First-principles data

When interstitial Zn in orthorhombic LaYO3 [Pnma] is calculated with the study of a defect (r2SCAN, against HSE06's band edges), the mid-gap defect formation energy in the most favourable chemical-potential limit is 2.37 eV and the midgap interstitial formation energy E_form relative to the elemental phase is 2.37 eV.

We ran the study of a defect (r2SCAN, against HSE06's band edges) on aluminum in an interstitial position in M-yttrium tantalate [C2/c, no. 15] and found that its mid-gap defect formation energy in the most favourable chemical-potential limit is -0.22 eV and its midgap interstitial formation energy E_form relative to the elemental phase is -1.71 eV.

We ran the study of a defect (r2SCAN+rVV10, against HSE06's band edges) on Cu on Cd's site in Cd4SeS3 [Pmn21] and found that its mid-gap defect formation energy in the most favourable chemical-potential limit is 0.71 eV.

When hydrogen in an interstitial position in rhombohedral ordered In1.5Ga0.5O3 [R-3, no. 148] is calculated with the study of a defect (r2SCAN, against HSE06's band edges), the mid-gap defect formation energy in the most favourable chemical-potential limit is -0.22 eV.

We ran the study of a defect (r2SCAN, against HSE06's band edges) on zinc in an interstitial position in rhombohedral ordered In1.5Al0.5O3 [R-3, no. 148] and found that its mid-gap defect formation energy in the most favourable chemical-potential limit is 0.78 eV and its midgap interstitial formation energy E_form relative to the elemental phase is 0.11 eV.

We ran the study of a defect (r2SCAN, against HSE06's band edges) on interstitial Mg in Lu2TiO5 [Cmcm] and found that its mid-gap defect formation energy in the most favourable chemical-potential limit is -1.61 eV and its midgap interstitial formation energy E_form relative to the elemental phase is -3.31 eV.

We ran the study of a defect (r2SCAN+rVV10, against HSE06's band edges) on a copper dopant on a gallium site in rhombohedral Ga7Te10 [R32, no. 155] and found that its mid-gap defect formation energy in the most favourable chemical-potential limit is 0.67 eV.

We ran the study of a defect (r2SCAN, against HSE06's band edges) on In on Sn's site in Be2SnGeP4 [I-4] and found that its mid-gap defect formation energy in the most favourable chemical-potential limit is 0.26 eV and its formation energy of the defect on its preferred site (Fermi level at midgap, most favourable chemical potentials) is 0.26 eV.

When a niobium dopant on a copper site in monoclinic Cu2CdGeTe3Se [Cm, no. 8] is calculated with the study of a defect (r2SCAN+rVV10, against HSE06's band edges), the mid-gap defect formation energy in the most favourable chemical-potential limit is 3.04 eV.

We ran the study of a defect (r2SCAN+rVV10, against HSE06's band edges) on sulfur in an interstitial position in orthorhombic CdSnAsP [I212121, no. 24] and found that its mid-gap defect formation energy in the most favourable chemical-potential limit is 2.12 eV and its midgap interstitial formation energy E_form relative to the elemental phase is 1.00 eV.

We ran the study of a defect (r2SCAN, against HSE06's band edges) on a copper dopant on a gallium site in cubic ordered Ga0.875Al0.125As [F-43m, no. 216] and found that its mid-gap defect formation energy in the most favourable chemical-potential limit is 0.78 eV and its formation energy of the defect on its preferred site (Fermi level at midgap, most favourable chemical potentials) is 0.78 eV.

When gallium in an interstitial position in tetragonal ordered ZnSn0.5Si0.5P2 [I-4, no. 82] is calculated with the study of a defect (r2SCAN, against HSE06's band edges), the mid-gap defect formation energy in the most favourable chemical-potential limit is 3.44 eV and the midgap interstitial formation energy E_form relative to the elemental phase is 2.86 eV.

When a gallium dopant on a lead site in orthorhombic Pb2MgO5 [Cmcm, no. 63] is calculated with the study of a defect (r2SCAN, against HSE06's band edges), the mid-gap defect formation energy in the most favourable chemical-potential limit is 1.29 eV and the formation energy of the defect on its preferred site (Fermi level at midgap, most favourable chemical potentials) is 1.29 eV.

When an oxygen self-interstitial in monoclinic ordered Sr0.25Ca0.75TiO3 [Pm, no. 6] is calculated with the study of a defect (r2SCAN, against HSE06's band edges), the mid-gap defect formation energy in the most favourable chemical-potential limit is 2.70 eV and the midgap interstitial formation energy E_form relative to the elemental phase is 1.60 eV.

We ran the study of a defect (r2SCAN, against HSE06's band edges) on interstitial Ag in wurtzite ZnO [P63mc] and found that its mid-gap defect formation energy in the most favourable chemical-potential limit is 3.11 eV and its midgap interstitial formation energy E_form relative to the elemental phase is 3.11 eV.

We ran the study of a defect (r2SCAN, against HSE06's band edges) on interstitial Be in LuBiO4 [P4/nbm] and found that its mid-gap defect formation energy in the most favourable chemical-potential limit is -0.59 eV and its midgap interstitial formation energy E_form relative to the elemental phase is -6.36 eV.